Calculations on the bond-cleaving attack of HF, accompanied by H₃PO₄, on the Si–N bond of the Si3N4 cluster model Si(NHSiH₃)(NH₂)₂-NHSiH₃ in water (3 additional explicit water molecules, 1 M preassociated etchant, associative pathway) with ωB97M-V/C-PCM//B3LYP-D4 (remark: this method missed its lab check) yield a Gibbs energy of the third intermediate relative to the separated reactants (adduct, 25 °C) of -77.9 kJ/mol, a Gibbs energy of the fourth transition state relative to the separated reactants (Si-N breaks, 25 °C) of -54.3 kJ/mol and a Gibbs energy of the product complex relative to the separated reactants (25 °C) of -93.9 kJ/mol. With PBE0-D3(BJ)/SMD//B3LYP-D4, we obtain for the aqueous In(OH)₂(H₂O)-AsH₂ + OH⁻ reaction (In–As cleavage, InAs cluster model) (explicit solvation by 2 extra waters, 1 molar etchant, hydrolytic mechanism) (remark: this method missed its lab check; includes the metal's uptake of water; the metal may hold too few waters) a Gibbs energy of the reactant complex relative to the separated reactants (25 °C) of -46.8 kJ/mol, a Gibbs energy of the intermediate relative to the separated reactants (with the bond broken and no new group other than water on the metal, 25 °C) of 60.6 kJ/mol, a Gibbs energy of the second transition state relative to the separated reactants (H transfer, 25 °C) of 70.9 kJ/mol and a Gibbs energy of the product complex relative to the separated reactants (25 °C) of 12.8 kJ/mol. Calculations on Zn on Ga's site at the As core of the perfect 60° dislocation in GaAs (F-43m) (Burgers vector 1/2⟨110⟩, line along ⟨110⟩, glide plane (111), core structure: glide set, with a 5/7 ring and a single period, one defect per 16.0 Å of line) with dielectric-dependent r2SCAN hybrid on r2SCAN geometries (remark: the same calculation in r2SCAN missed its lab check in Si; includes the potential of a charged line, which depends on the cell) yield a binding energy to the dislocation (positive if they attract, charge -1) of 0.29 eV. Calculations on Ti on Hf's site next to Y on Hf's site in HfSiO4 (I41/amd) (charge 0, spin 1/2, about C1 symmetry, nucleus: Ti with 8 O at 1.96 to 2.57 Å, part of the defect, 2.18 Å from the atom with the most spin) with PBEsol on HSE06 geometries (remark: transition-metal guests' couplings missed their lab check) yield an isotropic ⁴⁷Ti hyperfine coupling a of 2.59 MHz and an axial ⁴⁷Ti hyperfine coupling b (A∥ = a + 2b) of 0.12 MHz. Calculations on the reaction IrCp(CO)2* → IrCp(CO)* + CO* on Ir(111) precovered with 5.6 CO per nm² (1.61 nm² surface supercell) with harmonic transition-state theory on RPBE//rev-vdW-DF2 (remark: may be too fast, as any rise to the separated fragments isn't counted) yield a log10 of the reaction probability per collision from the gas (300 °C, if the layer doesn't block it) of -14.2. Calculations on a Zn atom (bonded to 4 O; 3.13 Å from the defect) at an O vacancy holding one H (charge +1; as H on metal; the missing O was bonded to 2 Ga and 1 Zn; nearest metals Ga at 1.8 Å, Ga at 1.8 Å, Zn at 2.6 Å, Zn at 3.2 Å and Ga at 3.4 Å) in amorphous 1:3:6 indium-gallium-zinc oxide with r²SCAN (remark: not checked against measurements; a learned potential made the glass; without the cell's charged background, about 0.2 eV higher per unit of positive charge; with the core hole its sign may differ) yield an initial-state Zn 1s binding-energy shift (relative to its element's mean in the defect-free film) of -0.29 eV and an initial-state Zn 1s binding-energy shift (relative to the same atom without the defect) of -0.07 eV. With r²SCAN, we obtain for S_i at the core of the undissociated 60° dislocation in silicon (Si) (#227) (Burgers vector 1/2⟨110⟩, line along ⟨110⟩, glide plane (111), core structure: glide set, with a 5/7 ring and its core atoms paired along the line, one defect per 15.4 Å of line) a distance from S to its nearest atom (at the core, charge 0) of 2.16 Å, a Löwdin charge of S (at the core, charge 0) of -0.28 e, a distance of its best site from the core's centre (charge 0) of 3.1 Å and an excess Voronoi volume of its best site in the clean core (charge 0) of -1.1 %. With r²SCAN, we obtain for an O atom (bonded to 3 In and 1 Zn; 3.11 Å from the defect) at an O vacancy (charge +2; the missing O was bonded to 2 In and 1 Ga; nearest metals Ga at 1.8 Å, In at 2.0 Å, In at 2.5 Å, In at 3.4 Å and Zn at 3.5 Å) in amorphous 3:1:1 indium-gallium-zinc oxide (remark: not checked against measurements; a learned potential made the glass; includes a lasting rearrangement of the glass; without the cell's charged background, about 0.2 eV higher per unit of positive charge; with the core hole its sign may differ) an initial-state O 1s binding-energy shift (relative to its element's mean in the defect-free film) of 0.13 eV and an initial-state O 1s binding-energy shift (relative to the same atom without the defect) of 0.18 eV. Calculations on aqueous-phase [Sc(C₆H₄O₂)₂(H₂O)₂]− (distorted octahedral, singlet, ligand bound by 4 phenolic O; ligand, in any protonation state: catecholate) with ωB97M-V/SMD//B3LYP-D4 with no outer waters yield a HOMO energy of -7.250 eV, a LUMO energy (may be a diffuse state) of 0.651 eV, a continuum solvation energy of -352.5 kJ/mol and a dipole moment (about the center of mass) of 13.45 D. Calculations on the reaction [Zn(H₂O)₆]²⁺ + C₂H₆O₇P₂²⁻ ⇌ [Zn(C₂H₆O₇P₂)(H₂O)₄] + 2 H₂O in aqueous solution (ligand, in any protonation state: 1-hydroxyethane-1,1-diphosphonate) with PBE0-D3(BJ)/SMD//B3LYP-D4 with 12 explicit outer waters (remark: the same calculation in ωB97M-V/SMD missed its lab check; the method's mean absolute error on like measurements is 3.3 log units) yield a log10 of the binding constant at 25 °C of 7.3. With r2SCAN+rVV10, we obtain for an isolated Ge adatom on Cu(110) an energy change on exchange with a surface atom of 0.284 eV. Calculations on the 8-formula-unit SrTiO₃ perovskite supercell with 2 Bi substituted for Sr and 2 Sc for Ti (monoclinic Cc, single special quasirandom structure at zero stress, pseudocubic axes a ≤ b ≤ c) with r2SCAN+rVV10 (remark: not checked against measurements; the cell is polar, so this may be a frozen ferroelectric's response; omits the quantum motion that keeps real SrTiO3 non-polar; includes local shifts around the defects) yield an ionic polarization from formal charges of 29.0 μC/cm². With HSE06 on r2SCAN+rVV10 geometries, we obtain for Ge-doped monoclinic Hf₀.₂₅Zr₀.₇₅O₂ (P21/c) with 3.12% of cation sites substituted (unstressed, disorder represented by a single Zr₂₄Hf₇GeO₆₄ quasirandom cell) (remark: not checked against measurements) an energy relative to the polar Pca21 phase of -61.2 meV per formula unit. With HSE06 on r2SCAN+rVV10 geometries, we obtain for vacancy-compensated Sr-doped Hf₀.₅Zr₀.₅O₂ (monoclinic, P21/c) with 6.25% Sr on cation sites and 3.12% vacancies on O sites (Hf₁₅Zr₁₅Sr₂O₆₂ SQS supercell, one configuration, matched to the polar phase's (111) plane at 0% biaxial strain, own lowest-energy orientation) (remark: not checked against measurements; the monoclinic phase is strongly distorted) a highest filled level relative to the polar Pca21 film's (aligned at the anions) of -0.03 eV and a lowest empty level relative to the polar Pca21 film's (aligned at the anions) of 0.04 eV. With r2SCAN+rVV10, we obtain for the band of the bend of CH bonded to two C and Hf (mixed with the C-C stretch of CH bonded to two C and Hf; the 3rd highest in wavenumber of 6 such; 4 modes per cell) at the reacting site after the step O-H* + HfCp2Cl2 → O-Hf(C5H5)2Cl* + HCl on HfO₂(1̄11) (monoclinic, hydroxylated, terminal OH 2.3/nm², bridging OH 2.3/nm²) (1.3 nm² supercell) (remark: such values missed their lab check in r2SCAN+rVV10; the product may have lower forms) a harmonic wavenumber (intensity-weighted mean) of 1093 cm-1. With PBEsol on r2SCAN geometries, we obtain for an extra Ru atom in amorphous ZrSiO4 (charge 0, mean over cells) (remark: not checked against measurements; a learned potential made the glass; an electronic state is unsure) a barrier to migrate 10 Å from its lowest site of 2.26 eV. With G0W0@ωB97X-D3(BJ)//ωB97X-D3(BJ), we obtain for gaseous IrF3 (name: iridium trifluoride) (remark: not checked against measurements) a binding energy of occupied level 1 (counted from the highest, with levels of like energy grouped) of 10.8 eV, a binding energy of occupied level 2 (counted from the highest, with levels of like energy grouped) of 10.9 eV, a binding energy of occupied level 3 (counted from the highest, with levels of like energy grouped) of 11.6 eV, a binding energy of occupied level 4 (counted from the highest, with levels of like energy grouped) of 11.7 eV, a binding energy of occupied level 5 (counted from the highest, with levels of like energy grouped) of 11.7 eV and a binding energy of occupied level 6 (counted from the highest, with levels of like energy grouped) of 14.5 eV. With B3LYP-D4/C-PCM, we obtain for the second transition structure for HO₂⁻ oxidation of the Si-Si bond in water, Si(SiH₃)F₂-SiH₃ cluster model of silicon (6 further explicit waters, etchant at 1 mol/L, multistep oxidation; at this point: H transfer) a Si-Si distance (bond to the leaving group) of 2.364 Å and a magnitude of the imaginary frequency of 354 cm-1. Calculations on the band of the Mo-O stretch of O bonded to Mo (one mode per cell) at the reacting site before the step O-MoOCl3* + NH3 → O-MoOCl2(NH2)* + HCl (earlier: MoOCl4 binds at O-H and loses Cl as HCl) on α-cristobalite SiO₂(101) slab bearing 4.9 single silanols (≡Si-OH) per square nanometer of surface (1.6 nm² supercell) with rev-vdW-DF2 (remark: such values missed their lab check in r2SCAN+rVV10) yield a harmonic wavenumber of 1019 cm-1. With r2SCAN+rVV10//rev-vdW-DF2, we obtain for the reaction chd* → cyclo[CH2CHCHCHCHCH]* + H* on Mo(110) precovered with 10.7 O per nm² (1.12 nm² cell, chd: 1,3-cyclohexadiene) (remark: the same calculation in rev-vdW-DF2 missed its lab check on clean surfaces' barriers; the layer has a lower arrangement that the search missed; the layer rearranges into a higher form than its reference, and a lower one may exist; any barrier to entering the layer is left out) an energy of the transition state relative to the gas-phase reactant of -2.08 eV. Calculations on calcia (CaO) (#225) (pure shear stress on the (111) plane in the [112̄] direction) with r²SCAN yield a distance between the Ca-O neighbours that the load stretches most (at 0% shear strain) of 2.396 Å, a distance between the Ca-O neighbours that the load stretches most (at 1.4% shear strain) of 2.404 Å, a distance between the Ca-O neighbours that the load stretches most (at 3.5% shear strain) of 2.416 Å, a distance between the Ca-O neighbours that the load stretches most (at 7% shear strain) of 2.440 Å, a distance between the Ca-O neighbours that the load stretches most (at 10.5% shear strain) of 2.465 Å and a distance between the Ca-O neighbours that the load stretches most (at 14% shear strain) of 2.494 Å. With RPBE on rescaled PBEsol geometries, we obtain for the solute Mn on the (110) surface of W (Im-3m) (unreconstructed, with the step along [1-11], on the vicinal (5 4 -1) surface with terraces 11.6 Å wide, one Mn per 8.2 Å of step, with Mn as an adatom on the terrace) a magnetic moment of Mn of 3.5 μB. With rev-vdW-DF2//r2SCAN+rVV10, we obtain for the etch step (*F)(*P)(*PF)2InF2 → the surface without it + InF3(g) (InF3 leaving; once the site has reacted with 3 F2) on bare InP(110) (1.47 nm² cell) (remark: not checked against measurements; a lower path may exist; it's only for a move to another site; the saddle may be that of another motion) an activation barrier of 0.60 eV and a reverse barrier (from an intermediate) of 0.62 eV. Calculations on the gas-phase ligand exchange CuCl + Si(CH3)3(N(CH3)2) → Cu(N(CH3)2) + SiCl(CH3)3 with CCSD(T)//ωB97X-D3(BJ) (remark: not checked against measurements) yield a reaction enthalpy at 298 K of 87.0 kJ/mol. With r2SCAN+rVV10, we obtain for Hf₀.₅Zr₀.₅O₂:La,W (6.25 and 3.12 cat%, respectively) in the monoclinic P21/c phase (unstressed, disorder represented by a single Zr₁₅Hf₁₄La₂WO₆₄ quasirandom cell) a mean Bader charge of La of 2.14 e, a mean Bader charge of Hf of 2.72 e, a mean Bader charge of Zr of 2.68 e, a mean Bader charge of W of 3.12 e and a mean Bader charge of O of -1.34 e. Calculations on Zr at the coincidence interface of Ir(111) with Ta-terminated WC-type TaN(0001) (one solute atom per 1.02 nm², matched at 16:13 surface cells, rotated by 13.9°, TaN strained by 2.7% and 2.7%) with PBEsol (remark: the same calculation in r2SCAN missed its lab check; an idealized interface, with no sites tried inside the TaN; the conductor would break within itself first) yield a Rice-Wang change in the work of separation per solute atom (negative if embrittling) (solute on the Ir fracture surface) of -0.65 eV. Calculations on a Ga atom (bonded to 4 O; 2.71 Å from the defect) at an O vacancy (charge +2; the missing O was bonded to 1 In and 2 Zn; nearest metals Zn at 2.0 Å, In at 2.2 Å, Zn at 2.4 Å, Ga at 2.7 Å and Ga at 2.7 Å) in amorphous InGaZnO4 with r²SCAN (remark: such values missed their lab check; a learned potential made the glass) yield a quadrupole coupling C_Q of ⁷¹Ga of 25.7 MHz and a field-gradient asymmetry η of 0.45. Calculations on an additional Be atom in porous low-k organosilicate (SiCOH) containing two CH3 groups for every three Si (mean over the most stable site of each cell) with DD-PBE0 on r2SCAN geometries (remark: not checked against measurements; the glass is a bond-switching model) yield a transition level above valence band (+2/0) of 5.23 eV. Calculations on the N₂H₄ + F → NH₂NH + HF reaction with all species adsorbed on Pt(111) with RPBE//rev-vdW-DF2 (remark: a lower minimum lies just before the saddle; the top lies below the separated reactants or products) yield an activation barrier from the separately adsorbed reactants of -0.28 eV. Calculations on Al(acac)(CH₃)(a) → Al(acac)(a) + CH₃(a) at Rh(100) (acac: acetylacetonate) with optB88-vdW//rev-vdW-DF2 (remark: this method puts whole depositions too far uphill) yield a reaction energy (each species adsorbed separately) of 0.40 eV. With r2SCAN+rVV10//rev-vdW-DF2, we obtain for MoOCl₄ on Si-terminated tetragonal MoSi₂(112) with 16.9 preadsorbed Si atoms/nm² (1.24 nm² surface supercell) (remark: the same calculation in rev-vdW-DF2 missed its lab check on clean surfaces; the surface itself rearranges; the layer rearranges into a lower form than its reference; the layer has a lower arrangement that the search missed) an adsorption energy (negative if bound) of -3.41 eV. With ωB97M-V/SMD//B3LYP-D4, we obtain for Si(OSiH₃)(SiH₃)₂-H + HF₂⁻ (Si-H cleavage in water, Si native oxide cluster model) (3 additional explicit water molecules, 1 M etchant, associative mechanism) (remark: this method missed its lab check) a Gibbs energy barrier at 25 °C (largest rise from the reactants or any minimum reached first) of 63.6 kJ/mol, a log10 of the Eyring rate per bond in s⁻¹ (25 °C, 1 mol/L of etchant) of 1.7 and a log10 of the second-order Eyring rate constant per bond in L mol⁻¹ s⁻¹ (25 °C, dilute limit) of 1.7.